Simulation summary

* rhombohedral Ru2Be17 [R-3m]: r2SCAN meta-GGA computed band-gap energy 0.0 eV
* trigonal ScSi2O6 [P3]: r2SCAN meta-GGA computed Eg (direct) 3.51 eV